{"compound": "bare Ge(100), with buckled dimers (p(2×2))", "system": "surface Ge atom (bonded to 3 Ge, and to Si of the adsorbate; 0.3 Å below the adsorbate-free surface's top heavy atom) beside the adsorbed product of the step SiMe3(NMe2) → SiMe3* + NMe2*, coverage 0.78 per nm²", "method": "r²SCAN ΔSCF on r²SCAN+rVV10 geometries", "remark": "its lab check passed, but had no case like this; a 3p hole stands in for the 3d one; the product may have lower forms", "Ge 3d5/2 binding energy (referenced to the vacuum level of the adsorbate-free surface, calibrated to one measured line) [eV]": 33.71, "Ge 3d5/2 binding energy shift relative to the substrate peak [eV]": -0.09, "Ge 3d5/2 CLS in the initial-state approximation, relative to the substrate peak [eV]": -0.18, "relaxation contribution to the Ge 3d5/2 chemical shift with respect to the substrate peak [eV]": 0.09}